Calculated properties

| Compound | Symmetry | Functional | Heat of formation [eV/atom] |
|---|---|---|---|
| Al4HgSb4S | R3m | mBEEF | -0.33 |